[transition-state theory on HSE06-D3(BJ)//r2SCAN+rVV10] methylated a-SiO2 representing SiOCH, with surface densities of 2.8 nm⁻² for Si-CH3 and 1.4 nm⁻² for OH, MoO2Br2 adsorbed, cell footprint 1.45 nm² (remark: not checked against measurements; one patch of a glass that a learned potential made; the slab may have a lower form): Arrhenius activation energy of molecular desorption (250 °C) = 0.83 eV, log10 of the rate constant of molecular desorption in s⁻¹ (150 °C) = 7.5, log10 of the rate constant of molecular desorption in s⁻¹ (250 °C) = 9.4, log10 of the rate constant of molecular desorption in s⁻¹ (350 °C) = 10.7, log10 of the rate constant of molecular desorption in s⁻¹ (450 °C) = 11.6
[transition-state theory on optB88-vdW//r2SCAN+rVV10] amorphous Si3N4 with 4.3 NH2 and 4.3 NH per nm², triethylaluminium adsorbed, 1.16 nm² cell (remark: not checked against measurements; one patch of a glass that a learned potential made; the slab has a lower form): Arrhenius activation energy of molecular desorption (250 °C) = 1.77 eV, log10 of the rate constant of molecular desorption in s⁻¹ (150 °C) = -1.5, log10 of the rate constant of molecular desorption in s⁻¹ (250 °C) = 2.5, log10 of the rate constant of molecular desorption in s⁻¹ (350 °C) = 5.2, log10 of the rate constant of molecular desorption in s⁻¹ (450 °C) = 7.2
[transition-state theory on ωB97M-V//r2SCAN+rVV10] OH-terminated amorphous Al2O3 (7.2 OH nm⁻²), dimethylbis(methylcyclopentadienyl)hafnium adsorbed, cell footprint 2.22 nm² (remark: not checked against measurements; includes a surface proton's move; one patch of a glass that a learned potential made; the slab has a lower form): Arrhenius activation energy of molecular desorption (250 °C) = 1.00 eV, log10 of the rate constant of molecular desorption in s⁻¹ (150 °C) = 6.0, log10 of the rate constant of molecular desorption in s⁻¹ (250 °C) = 8.3, log10 of the rate constant of molecular desorption in s⁻¹ (350 °C) = 9.8, log10 of the rate constant of molecular desorption in s⁻¹ (450 °C) = 10.9
[transition-state theory on r2SCAN+rVV10] bare W(110), tetrakis(dimethylamido)hafnium adsorbed on a full inhibitor layer of acetylacetone (enol) (bound by Hacac → C5H7O2* + ½ H2; 2.7 per nm²), 1.48 nm² cell (remark: not checked against measurements; with estimated vibrations): Arrhenius activation energy of molecular desorption (250 °C) = 0.67 eV, log10 of the prefactor of molecular desorption in s⁻¹ (250 °C) = 19.1, log10 of the rate constant of molecular desorption in s⁻¹ (150 °C) = 11.1, log10 of the rate constant of molecular desorption in s⁻¹ (250 °C) = 12.6
[transition-state theory on optB88-vdW//r2SCAN+rVV10] bare (0001) face of ruthenium, tricarbonyl(1,3-cyclohexadiene)ruthenium adsorbed on a full inhibitor layer of pyridine (bound by pyridine → pyridine*; 2.5 per nm²), cell footprint 1.57 nm² (remark: not checked against measurements; it binds more strongly between the inhibitors; with estimated vibrations): Arrhenius activation energy of molecular desorption (250 °C) = 0.67 eV, log10 of the rate constant of molecular desorption in s⁻¹ (150 °C) = 10.0, log10 of the rate constant of molecular desorption in s⁻¹ (250 °C) = 11.6, log10 of the rate constant of molecular desorption in s⁻¹ (350 °C) = 12.6
[transition-state theory on rev-vdW-DF2//r2SCAN+rVV10] bare (110) face of molybdenum, MoOCl4 adsorbed on a full inhibitor layer of aniline (bound by aniline → C6H6N* + ½ H2; 2.6 per nm²), cell footprint 1.54 nm² (remark: not checked against measurements; each molecule is taken to wait as the bound ion; the adsorbed precursor is ionized, so this holds only at about one per cell; with estimated vibrations): Arrhenius activation energy of molecular desorption (400 °C) = 2.08 eV, log10 of the rate constant of molecular desorption in s⁻¹ (250 °C) = -3.5, log10 of the rate constant of molecular desorption in s⁻¹ (400 °C) = 1.0, log10 of the rate constant of molecular desorption in s⁻¹ (550 °C) = 3.8